Calculated properties

According to r2SCAN+U, AgCuFeF6 (C2/c) has an E_hull of 40 meV per atom and a crystal density of 4.59 g/cm3. At the DFT-r2SCAN level, monoclinic PrLaK₂O₄ (P2/m) shows a nearest-neighbour bond length d(Pr–O) of 2.44 Å, a nearest-neighbour bond length d(La–O) of 2.45 Å and a nearest-neighbour bond length d(K–O) of 2.85 Å. According to r2SCAN+U+rVV10, triclinic Fe₂HgRbBr₈ (P-1) has a nearest-neighbour bond length d(Fe–Br) of 2.34 Å, a nearest-neighbour bond length d(Hg–Br) of 2.59 Å and a nearest-neighbour bond length d(Rb–Br) of 3.43 Å. At the DFT-r2SCAN level, NiRh2Ir3 (C2/c) shows a Ni-site μ_spin magnitude (incl. SOC) of 0.73 Bohr magnetons, a Rh-site μ_spin magnitude (incl. SOC) of 0.19 Bohr magnetons and a total spin magnetization with SOC of 1.36 μB per formula unit. According to DFT-r2SCAN, CoPd7 (I4/mmm) has a zz component of the Co electric-field-gradient tensor in its principal axis system of -3.44 ×10²¹ V/m², an asymmetry parameter of the electric field gradient at Co of 0.00, an abs(C_Q) for Co of 34.9 MHz and a highest zero-field quadrupole resonance frequency of the Co nuclei of 7.48 MHz. At the DFT-r2SCAN level, trigonal Al₂K₂As₂O₇ (P-3m1) shows a DOS effective mass m_d* of the conduction band of 1.6 m0, a N_c at room temperature of 5.1e+19 per cm³, a CB1–CB2 separation of 0.80 eV, a hole eff. mass of 5.7 m0, a valence band DOS mass of 15 m0 and an effective density of states in the valence band at room temperature of 1.5e+21 per cm³. At the DFT-r2SCAN level, tetragonal Al₉Pt₂Ca (I4₁/amd) shows a bare intraband plasma frequency ħω_p of 3.30 eV, a minimum Drude plasma frequency over polarization directions of 2.19 eV, a ħω of the lowest plasmon of 16.66 eV, a −ε_1/ε_2 at 633 nm of 0.30, a solar absorptance α_s (opaque) of 32 % and a daylight transmittance of a 10 nm film of 15 %. According to DFT-r2SCAN, orthorhombic InPtLa₂ (Cmcm) has a L* of 77, an a* of -3, a b* of 11 and a CIELAB chroma C* of 11. At the DFT-r2SCAN level, hexagonal GaRhHf (P-62m) shows an avg. Bader vol. (Hf) of 13.5 Å3, an avg. Bader vol. (Rh) of 20.6 Å3 and an avg. Bader vol. (Ga) of 15.5 Å3. According to DFT-r2SCAN, orthorhombic RhLaCa₂ (Cmcm) has an average Ca Bader charge of 1.06 e, an average La Bader charge of 0.35 e and an average Rh Bader charge of -2.47 e. At the DFT-HSE06 level, Ba2Ca2Sb2S (I4/mmm) shows a theoretical min. direct gap of 1.09 eV, a theoretical fundamental gap including spin–orbit effects of 0.88 eV and a theoretical minimum direct band gap with spin-orbit coupling of 0.88 eV. According to DFT-r2SCAN, monoclinic Ga₂BaSi₂O₈ (C2/c) has a bulk-to-shear modulus ratio of 2.53, a longitudinal sound velocity of 5.64 km s⁻¹, a sound velocity v_T (shear mode) of 2.87 km s⁻¹, an average acoustic velocity of 3.22 km s⁻¹, a Debye temperature θ_D of 390 K and a κ_L,min of 1.1 W m⁻¹ K⁻¹. According to DFT-r2SCAN, tetragonal Ni₂SrAsP (I4mm) has a spectral reflectance R(λ) at 450 nm of 30 %, a spectral reflectance R(λ) at 550 nm of 40 %, a spectral reflectance R(λ) at 633 nm of 50 % and a spectral reflectance R(λ) at 650 nm of 52 %. At the DFT-r2SCAN level, orthorhombic Al₄FeHf (Pmma) shows a Hf 5d projected DOS at the Fermi level (states/eV per Hf atom) of 0.76, a Fe 3d projected DOS at the Fermi level (states/eV per Fe atom) of 0.62 and an Al 3p projected DOS at the Fermi level (states/eV per Al atom) of 0.12. According to DFT-r2SCAN, tetragonal Sn₂AuPtSr (P4/nmm) has a Pt 5d electron count per atom (filled states) of 9.1, a normalized first moment of the occupied Pt 5d projected density of states about E_F of -3.63 eV, an Au 5d electron count per atom (filled states) of 9.7, a normalized first moment of the occupied Au 5d projected density of states about E_F of -4.81 eV, a Sn 5s electron count per atom (filled states) of 1.6 and a normalized first moment of the occupied Sn 5s projected density of states about E_F of -7.64 eV. At the DFT-r2SCAN level, Y4IrAu3 (P4/mmm) shows a compression modulus of 103 GPa. At the DFT-r2SCAN level, orthorhombic Ru₅Nb₂ScB₂ (Cmmm) shows a formation enthalpy of -0.6 eV per atom. According to DFT-r2SCAN, cubic Sr₄NaB₃N₆ (Im-3m) has a zz component of the Na electric-field-gradient tensor in its principal axis system of 0.00 ×10²¹ V/m², a zz component of the Sr electric-field-gradient tensor in its principal axis system of -6.86 ×10²¹ V/m², an asymmetry parameter of the electric field gradient at Sr of 0.00, an abs(C_Q) for Sr of 50.6 MHz, a highest zero-field quadrupole resonance frequency of the Sr nuclei of 8.43 MHz and a zz component of the B electric-field-gradient tensor in its principal axis system of -3.57 ×10²¹ V/m². According to DFT-r2SCAN, NbCrMnAl (F-43m) has a spectral reflectance R(λ) at 450 nm of 55 %, a spectral reflectance R(λ) at 550 nm of 54 %, a spectral reflectance R(λ) at 633 nm of 55 % and a spectral reflectance R(λ) at 650 nm of 55 %. At the r2SCAN+U level, monoclinic MnMgLi₄O₆ (C2) shows a formation enthalpy of -2.0 eV per atom. At the DFT-r2SCAN level, orthorhombic Zn₅MoZr₆ (Cmmm) shows a spectral reflectance R(λ) at 450 nm of 53 %, a spectral reflectance R(λ) at 550 nm of 56 %, a spectral reflectance R(λ) at 633 nm of 54 % and a spectral reflectance R(λ) at 650 nm of 53 %. At the DFT-r2SCAN level, In3Sn (Fm-3m) shows an absorption cross section per particle volume (C_abs/V) for a small sphere immersed in water, 400 to 700 nm of 3.2 μm²/μm³ and an absorption cross section per particle volume (C_abs/V) for a small sphere immersed in water, 700 to 1350 nm of 1.3 μm²/μm³. According to r2SCAN+rVV10, C15H11NO (P-1) has a band-gap shift per unit pressure of -89.4 meV/GPa, a theoretical band-gap deformation potential dE_g/d ln V of 1.12 eV, a theoretical volume deformation potential of the minimum direct band gap of 1.12 eV and a K of 12.5 GPa. At the DFT-r2SCAN level, rhombohedral Al₆Ti₇ (R-3m) shows an absorption cross section per particle volume (C_abs/V) for a small sphere immersed in water, 400 to 700 nm of 17 μm²/μm³ and an absorption cross section per particle volume (C_abs/V) for a small sphere immersed in water, 700 to 1350 nm of 4.0 μm²/μm³. According to DFT-r2SCAN, rhombohedral Au₂Pt₇La₃ (R-3m) has a L* of 80, an a* of 0.00, a b* of 4 and a CIELAB chroma C* of 4. According to DFT-r2SCAN, NbVFe (Imma) has a spectral reflectance R(λ) at 450 nm of 57 %, a spectral reflectance R(λ) at 550 nm of 63 %, a spectral reflectance R(λ) at 633 nm of 62 % and a spectral reflectance R(λ) at 650 nm of 62 %. At the DFT-r2SCAN level, cubic MoV₄Ta (F-43m) shows a compression modulus of 222 GPa. According to DFT-r2SCAN, hexagonal Ga₃RuSc₃Si₂ (P-62m) has a compression modulus of 115 GPa. According to r2SCAN shifted to the HSE06 gap, monoclinic LuAsP₄ (P2₁/m) has a theoretical absorption threshold measured from the band-gap energy of 0.44 eV, a direct absorption edge (α = 10 μm⁻¹) of 2.15 eV, a coefficient of direct absorption for 589 nm light of 8.5 per μm and a photovoltaic efficiency limit of a 0.5 μm film from direct optical transitions of 17.5 %. According to DFT-r2SCAN, monoclinic Cr₂V₆Ti (C2/m) has a Ti 3d electron count per atom (filled states) of 2.9, a normalized first moment of the occupied Ti 3d projected density of states about E_F of -1.48 eV, a V 3d electron count per atom (filled states) of 4.0, a normalized first moment of the occupied V 3d projected density of states about E_F of -1.50 eV, a Cr 3d electron count per atom (filled states) of 5.3 and a normalized first moment of the occupied Cr 3d projected density of states about E_F of -1.58 eV. According to DFT-r2SCAN, monoclinic Bi₂Pd₈Se (C2/m) has a Pd 4d electron count per atom (filled states) of 9.4, a normalized first moment of the occupied Pd 4d projected density of states about E_F of -2.65 eV, a Bi 6s electron count per atom (filled states) of 1.8, a normalized first moment of the occupied Bi 6s projected density of states about E_F of -11.19 eV, a Bi 6p electron count per atom (filled states) of 3.0 and a normalized first moment of the occupied Bi 6p projected density of states about E_F of -4.00 eV. At the DFT-r2SCAN level, orthorhombic Rh₂Nb (Cmmm) shows a L* of 83, an a* of 2, a b* of 0.00 and a CIELAB chroma C* of 2.